Computed values

At the MACE-MPA-0 (machine-learned potential) level, ordered Na1.5Li0.5Se (P-4m2) shows a formation energy of -1.09 eV/atom.

According to HSE06, In2GaAsSb2 (P-4m2) has a formation energy of -0.26 eV/atom.